Simulation summary

PET-OMAD-S (machine-learned potential) predicts that BeAg2GeS4 in I-4 has an elastic constant C$_{44}$ of 26.58 GPa, a Poisson's ratio (Hill) of 0.356, a v$_L$ (polycrystal) of 4.718 km/s, a speed of sound (shear waves, polycrystal) of 2.232 km/s and a θ$_D$ from the mean sound velocity of 279.2 K.